Simulation summary

When RbKAuBr₄ (#47) is calculated with DFT (r2SCAN), the average distance d_avg from Rb to the 8 nearest atoms is 3.519 Å.
When Rb₂SnI₆ (#14) is calculated with DFT (r2SCAN), the average distance d_avg from Rb to the 8 nearest atoms is 3.877 Å.
We ran DFT (r2SCAN) on RbKAg₂Cl₆ (#2) and found that its average distance d_avg from Rb to the 8 nearest atoms is 3.383 Å.